DFT results

In2PbCl2Br2 (C2/m, No. 12) by r2SCAN+rVV10 → smallest first-neighbour distance of lead 2.893 Å, distance from lead to the furthest atom in its first coordination sphere 3.009 Å